AgLiKSbS4 in P-421m, No. 113, (0 0 1) slab
functional: r²SCAN+rVV10
ionisation energy: 5.80 eV

Sn6Cu6Li11Na in P3m1, No. 156
functional: r²SCAN+rVV10
magnetic moment per atom: 0.00 μB/atom

Ni(OH)2 in P-3m1
functional: r²SCAN+U+rVV10
formation energy per atom: -1.16 eV per atom
experiment: formation enthalpy -529.7 kJ/mol (298 K)

Au7Pd3 in C2/m, No. 12
functional: DFT (r2SCAN)
volume per atom: 16.7 Å³/atom